Simulation summary

SbBO3 [No. 2] by r2SCAN+rVV10 => C45 4.6 GPa, C46 -11.3 GPa, C56 2.0 GPa
FeRhSe4 [No. 14] by r2SCAN => magnetization M 0.00 μ_B/atom
La3Rh4Sn4 [I-43m] by r2SCAN => principal component of the electric field gradient at the tin site -20.5 ×10²¹ V/m², Sn-site field-gradient asymmetry parameter 0.00
La6AgIn [No. 139] by r2SCAN => σ_abs/V for a small spherical nanoparticle in water at λ = 400–700 nm 17 μm²/μm³, σ_abs/V for a small spherical nanoparticle in water at λ = 700–1350 nm 3.4 μm²/μm³
Sr2Co(SeO3)2Cl2 [No. 14] by r2SCAN+U => mean net atomic charge of Sr from Bader analysis 1.69 e, mean net atomic charge of Co from Bader analysis 1.40 e, mean net atomic charge of Se from Bader analysis 2.03 e, mean net atomic charge of Cl from Bader analysis -0.77 e, mean net atomic charge of O from Bader analysis -1.21 e
Ca2YRhO6 [P21/c] by r2SCAN => occupation n_4d per Y atom 1.3, centroid of the occupied Y 4d PDOS (E_F = 0) -3.33 eV, occupation n_4d per Rh atom 6.6, centroid of the occupied Rh 4d PDOS (E_F = 0) -4.36 eV, occupation n_2p per O atom 5.0, centroid of the occupied O 2p PDOS (E_F = 0) -2.84 eV
cubic Laves phase PrOs2 by r2SCAN => imaginary part of the dielectric constant due to interband transitions at 3 eV 13, imaginary part of the dielectric constant due to interband transitions at 5 eV 9.0
IrGe2 [No. 12] by r2SCAN => free-carrier plasma frequency 3.94 eV, root-mean-square Fermi velocity 5.44 ×10⁵ m/s, ρλ 19.1 ×10⁻¹⁶ Ω m², min. plasma freq. 2.84 eV, maximum plasma frequency 5.22 eV, ρ_0λ along the best axis 12.2 ×10⁻¹⁶ Ω m²